Calculated properties

We ran DFT (r2SCAN) on a C substitutional on O next to a C substitutional on O in ferroelectric orthorhombic hafnium oxide (charge +4, at a 4-fold site of O, C1 symmetry) and found that its bond length C-C (at the defect) is 1.345 Å and its net spin moment is 0 μB.